First-principles data

Q: What does PBEsol+U give for magnesium orthotitanate (P3̄m1) ([11̄00], [0001] shear strain component = +4.5%)?
A: The computed energy band gap is 4.39 eV.

Task: estimate the rigid-ion Morse (force field) result for zinc silicate (P3̄m1).
Answer: C44 71.65 GPa, Poisson's ratio from the Hill-averaged bulk and shear moduli 0.307, polycrystalline longitudinal sound velocity 6.205 km s⁻¹, transverse elastic wave velocity in the polycrystal 3.273 km s⁻¹ and elastic Debye temperature θ_D 499.3 K
As measured, Zn2SiO4 (willemite, R-3) has a Debye temperature of 815 K (298 K, calorimetric, effective value from room-temperature heat capacity).